## monoclinic Ti2SnMoS8 (C2/m, monoclinic)
r2SCAN meta-GGA results
D(E) averaged from about 0.4 eV below to about 0.4 eV above EF: 0.381 states/eV per atom

## orthorhombic Zn3PAs (Cmme, orthorhombic), at 16 GPa
r2SCAN meta-GGA results
D(E) averaged from about 0.4 eV below to about 0.4 eV above EF: 0.119 states/eV per atom

## rhombohedral NaFeO2 (R-3m, rhombohedral), no spin
rSCAN results
remark: doubtful
D(E) averaged from about 0.4 eV below to about 0.4 eV above EF: 0.919 states/eV per atom

## monoclinic MoReS4 (C2/m, monoclinic), +2% uniaxial strain along [001], other dimensions held
PBE+D3(BJ) results
D(E) averaged from about 0.4 eV below to about 0.4 eV above EF: 0.416 states/eV per atom
ΔE vs. the undeformed cell: 3.084 meV per atom
tension-positive uniaxial stress: 2.976 GPa

## monoclinic Ru2Al9 (P21/c, monoclinic)
r2SCAN meta-GGA results
D(E) averaged from about 0.4 eV below to about 0.4 eV above EF: 0.355 states/eV per atom

## ZrTaNb4N6 (C2/m), +1% biaxial strain in the (100) plane
vdW-DF2 results
D(E) averaged from about 0.4 eV below to about 0.4 eV above EF: 0.319 states/eV per atom

## VAsBr (Cmmm), at 1 GPa
DFT (PBEsol) results
D(E) averaged from about 0.4 eV below to about 0.4 eV above EF: 0.611 states/eV per atom
largest atomic spin magnetic moment: 1.505 μ_B

## tetragonal Ba2CdSnH8 (P4mm, tetragonal)
revPBE+D3 results
D(E) averaged from about 0.4 eV below to about 0.4 eV above EF: 0.070 states/eV per atom

## MgCr6Al2GaAs3 (P-6m2), -0.5% biaxial strain in the (0001) plane
DFT-LDA results
D(E) averaged from about 0.4 eV below to about 0.4 eV above EF: 0.728 states/eV per atom

## Si3As4 (I-43d)
DFT (PBE) results
remark: doubtful
D(E) averaged from about 0.4 eV below to about 0.4 eV above EF: 0.276 states/eV per atom

## orthorhombic SbB7N8 (Amm2, orthorhombic), on the lattice of AlB7N8
GFN1-xTB (tight binding) results
remark: doubtful: it relaxed to a cell whose proportions differ from the given one's by over 8%
D(E) averaged from about 0.4 eV below to about 0.4 eV above EF: 0.259 states/eV per atom

## hexagonal Au2HgSn (P-6m2, hexagonal), at 0.5 GPa
rSCAN results
D(E) averaged from about 0.4 eV below to about 0.4 eV above EF: 0.333 states/eV per atom